NbV2Mo (P4/mmm) by PBEsol -> density of states within about 0.2 eV of the Fermi level 1.276 states/eV per atom, mean Fermi velocity 4.049 10⁵ m/s, shear modulus (Hill average) 27.13 GPa, Young's modulus (Hill average) 78.02 GPa, elastic constant C11 318.5 GPa, elastic constant C12 166.8 GPa
Rh3GeBi2 (Cmc21), (100) surface, 17.4-Å-thick slab by PBEsol -> density of states within about 0.2 eV of the Fermi level 0.635 states/eV per atom
PdNb2S4Se2 (C2/m) by rVV10 -> density of states within about 0.2 eV of the Fermi level 0.175 states/eV per atom
Sn4Ge2STe5 (P3m1), chlorine-on-tellurium substitution (site 5 of 5), 1 out of 20 by HSE06 -> calculated widest gap near the Fermi level 0.277 eV, calculated gap between filled and empty levels 0.000 eV
AgNCO (P21/m), bromine-on-oxygen substitution, 1 out of 8 by rev-vdW-DF2 (remark: doubtful: the cell isn't fully relaxed) -> net spin moment of the cell 0.980 μB, largest spin moment on one atom 0.209 μB
In2Ga3P4Sb (P1), neutral In vacancy (site 1 of 2), 30-atom cell, from the pure elements by r2SCAN (remark: doubtful) -> formation energy 3.83 eV
Na2Li2HfO4 (C2/m), neutral sodium monovacancy, relative to the pure elements, supercell of 27 atoms by LDA (remark: doubtful: it includes the strain energy of another functional's geometry) -> formation energy 4.10 eV
ScPdP (Pnma), (010) surface, 7.6-Å-thick slab by HSE06 -> calculated smallest direct gap 0.733 eV
ScNi2Zn (P4/mmm), neutral zinc-on-nickel antisite, 32-atom supercell by AM05 -> density of states within about 0.4 eV of the Fermi level 0.476 states/eV per atom
Ti2V2C3 (C2/m) by SG4 (remark: doubtful: it includes the strain energy of another functional's geometry) -> formation energy -0.77 eV/atom
CaIn2SnTe4 (P2/m), neutral calcium self-interstitial, 32-atom supercell by r2SCAN -> density of states within about 0.4 eV of the Fermi level 0.345 states/eV per atom
Pb4SnSe4Te (Cm), neutral tin-on-selenium antisite (site 2 of 4), relative to the pure elements, supercell of 30 atoms by HSE06 (remark: doubtful: it includes the strain energy of another functional's geometry) -> formation energy 3.14 eV
MgZn3STe3 (Pm) by PBEsol -> hole mass (harmonic mean over directions) 0.234 m_e, shear modulus (Hill average) 20.97 GPa, Young's modulus (Hill average) 55.13 GPa, Poisson's ratio (Hill average) 0.315, longitudinal speed of sound in a polycrystal 3.964 km/s, transverse speed of sound in a polycrystal 2.061 km/s
Ba4B2N4O (Cmce), Al substituting for B, 1 in 8 by HSE06 -> substitution energy 3.59 eV
SrPdCuGe2 (I-4m2), tin-on-germanium substitution, 1 out of 10 by HSE06 -> density of states within about 0.4 eV of the Fermi level 0.360 states/eV per atom
Ti6RhCu (I4/mmm), (100) surface, 4.3 Å film by HISS (remark: doubtful: it includes the strain energy of another functional's geometry) -> surface energy 1.95 J/m2
Zr2N2Te (P-3m1) by SCAN+rVV10 -> density of states within about 0.4 eV of the Fermi level 0.109 states/eV per atom
Fe6B2Si (Immm), neutral silicon-on-boron antisite (9-fold site), 36-atom supercell by r2SCAN -> density of states within about 0.4 eV of the Fermi level 0.648 states/eV per atom, spin polarisation near the Fermi level -37.71 %, net spin moment of the cell 46.69 μB, largest spin moment on one atom 2.326 μB
Ba2RuH6 (Fm-3m), neutral barium monovacancy, relative to the pure elements, supercell of 36 atoms by r2SCAN -> formation energy 5.98 eV
LaAgZn2 (Pnma), (001) surface, 5.1-Å-thick slab by PBEsol -> surface energy 1.06 J/m2
B-Ta2O5 (C2/c), tellurium-on-tantalum substitution, 1 out of 8 by HSE06 -> calculated widest gap near the Fermi level 2.289 eV, calculated gap between filled and empty levels 0.000 eV; vs experimental value: undoped Ta2O5 (phase not stated): band gap = 3.85 eV (crystalline)
BaMo2F8 (Immm), (010) surface, 4.2 Å film by r2SCAN+D3(BJ) (remark: not the ground state) -> ionization energy 5.39 eV
epsilon-FeSi-type NiSi, gold-on-silicon substitution, 1 out of 16 by HSE06 -> density of states within about 0.4 eV of the Fermi level 0.218 states/eV per atom
YGaSe2 (R-3m), (11-20) surface, 4.0 Å film by BEEF-vdW (remark: doubtful: it includes the strain energy of another functional's geometry) -> surface energy 0.46 J/m2